Calculated properties

crystal & system & theory & remark & result \\
\hline
amorphous Al$_{2}$O$_{3}$ film with TiN(001) top and bottom electrodes and 5.2 × 10¹⁴ cm⁻² of extra oxygen & Ti atom (bonded to 5 N at 1.93 to 2.15 Å; 2.2 Å from the defect's centre; 0.3 Å into the electrode from the electrode's outer plane) at an O vacancy (1.9 Å into the amorphous Al2O3 from the electrode's outer plane) in a stack & r²SCAN ΔSCF & atoms' shifts narrowly missed their lab check; one small model of the interface; the stack has a lower, rebuilt form & core-level Ti 2p binding-energy shift (relative to the same atom without the defect) -0.57 eV \\
N dangling bond (back-bonded to two Si atoms) with added H near the Si$_{3}$N$_{4}$/Si(001) interface & 0.7 Å into the Si from interface 1 & DFT (r2SCAN) & one site in one model; one charge is only metastable; a lower structure may be missing; includes a wider rearrangement of the stack; the same calculation in HSE06 missed its lab check & transition level above valence band of Si (+2/0) -0.16 eV \\
monoclinic (P21/c) Hf0.5Zr0.5O2 with Co on 6.25% of the cation sites and compensating vacancies on 3.12% of the O sites & stress-free, one quasi-random Hf15Zr15Co2O62 cell & DFT-PBEsol & - & mean static permittivity (at fixed strain) 19.0; lowest principal static permittivity (at fixed strain) 16.0; middle principal static permittivity (at fixed strain) 19.9; highest principal static permittivity (at fixed strain) 21.0 \\
step in which surface-bound Al(CH$_{3}$CH(CH$_{2}$)CH$_{3}$)3 and IrF$_{6}$ react to leave Al(CH$_{3}$CH(CH$_{2}$)CH$_{3}$)3F and IrF$_{5}$ bound to the (110) face of IrAl terminated by aluminum and iridium & - & r²SCAN+rVV10//rev-vdW-DF2 & this method puts whole depositions too far uphill; the surface itself rearranges; a bond is so stretched that an adsorbate may be little more than its pieces & reaction energy (each species adsorbed separately) -2.66 eV \\